Computed values

formula & space group & theory & E_f [eV per atom] \\
\hline
AgHINa & P4mm, No. 99 & SevenNet-l3i5+D3(BJ) (machine-learned potential) & -0.04 \\
ordered Ta1.5Nb1.5CAs2 & P-3m1, No. 164 & GGA-PBEsol & -0.33 \\